Computed values

Task: estimate the PET-OMat-S (machine-learned potential) result for alpha-CsSnI3.
Answer: shear modulus (Hill average) 7.13 GPa, Young's modulus (Hill average) 18.71 GPa, elastic constant C11 37.36 GPa, elastic constant C12 6.29 GPa, elastic constant C44 3.97 GPa and Poisson's ratio (Hill average) 0.313

Task: estimate the PET-OMat-S (machine-learned potential) result for KScN2I2 (No. 127).
Answer: shear modulus (Hill average) 10.07 GPa and Young's modulus (Hill average) 26.72 GPa

Q: What does PBEsol give for cubic perovskite PbHfO3 (remark: doubtful)?
A: The hole mass (harmonic mean over directions) is 0.468 m_e.

Task: estimate the PBE result for TiSiC2 (No. 186) ((11-20) plane strained biaxially by +0.8%) (remark: doubtful).
Answer: mean electronic relative permittivity 12.83 and long-wavelength refractive index (mean over directions) 3.581

Q: What does revPBE+D3(BJ)+SOC give for AgAl (No. 187) ((0001) plane strained biaxially by -1.6%)?
A: The density of states within about 0.2 eV of the Fermi level is 0.219 states/eV per atom and the mean Fermi velocity is 9.883 10⁵ m/s.

Q: What does PBE give for NaSnSb (No. 129)?
A: The shear modulus (Hill average) is 2.54 GPa, the Young's modulus (Hill average) is 7.35 GPa, the elastic constant C11 is 34.29 GPa, the elastic constant C12 is 20.25 GPa, the elastic constant C13 is 18.25 GPa and the elastic constant C33 is 31.23 GPa.

Q: What does PW91 give for Co2RuNi (No. 65)?
A: The net moment is 0.83 μB per atom.

Q: What does LDA give for AlGaAs2 (P1)?
A: The volume is 22.3 Å³ per atom.

Q: What does PBE give for CoAl (No. 221) (cell parameters taken from IrAl)?
A: The net moment is 0.00 μB per atom.

Task: estimate the PBEsol result for GeSi3 (No. 160) ((0001) plane strained biaxially by -1%).
Answer: lattice constant a 3.849 Å, lattice constant c 19.12 Å, density 3.185 g/cm³, mean distance to the nearest neighbour 2.358 Å, shortest distance from Si to its first shell of neighbours 2.350 Å and longest distance from Si to its first shell of neighbours 2.406 Å

Task: estimate the MACE-MPA-0 (machine-learned potential) result for Li4Ag2ZnGa (No. 160).
Answer: energy of formation -0.27 eV per atom

Q: What does PET-OMAD-S (machine-learned potential) give for CdBe2Ge2 (No. 129)?
A: The volume is 15.3 Å³ per atom.